Calculated properties

At the r2SCAN meta-GGA level, a neutral fluorine vacancy (VF) (site 2 of 2) in Rb₂PdAgF₆ (I4/mmm, No. 139) (30-atom simulation cell) shows a N(E) within ~0.4 eV of EF of 0.234 states/eV per atom.
At the r2SCAN meta-GGA level, Ti4NbAl5 (Cm) shows a N(E) within ~0.4 eV of EF of 0.711 states/eV per atom.
According to DFT (PBEsol), NbMoCN (P-6m2) has a N(E) within ~0.4 eV of EF of 0.344 states/eV per atom.
According to r2SCAN meta-GGA, substitutional gold on the silicon site (AuSi) in CsCl-type ruthenium monosilicide (Pm-3m, No. 221) (1 in every 16 substituted) has a N(E) within ~0.4 eV of EF of 0.221 states/eV per atom.
At the HSE06 hybrid DFT level, Li substituting for Ga (site 1 of 3) in Sc4Ga3Ge (Pmm2) (1 in 12) shows a N(E) within ~0.4 eV of EF of 0.586 states/eV per atom.
At the DFT (PBEsol) level, La₁₆SiSb₁₁Bi₄ (I-42m, No. 121) shows a N(E) within ~0.4 eV of EF of 0.379 states/eV per atom.
According to DFT (PBEsol), substitutional rhodium on the titanium site (RhTi) in Ti₃Se₄ (P6₃/m, No. 176) (1 in every 12 substituted) has a N(E) within ~0.4 eV of EF of 0.648 states/eV per atom.
At the r2SCAN meta-GGA level, Y₂AuZn₃Ga₄ (C222, No. 21) shows a N(E) within ~0.4 eV of EF of 0.297 states/eV per atom.